{"formula": "InGaZnO₄ (amorphous)", "case": "O atom (bonded to 2 In and 1 Ga; 2.87 Å from the defect) at an O vacancy holding one H (charge -1; as H on metal; the missing O was bonded to 1 In and 2 Ga; nearest metals Ga at 1.5 Å, Zn at 1.6 Å, Zn at 2.3 Å, Ga at 2.5 Å and Ga at 3.0 Å)", "xc": "LAK on r2SCAN geometries", "remark": "such values missed their lab check; a learned potential made the glass; metals trap two of the electrons, and in HSE06 such forms are almost never as stable as charge +1", "quadrupole coupling C_Q of ¹⁷O [MHz]": 5.34}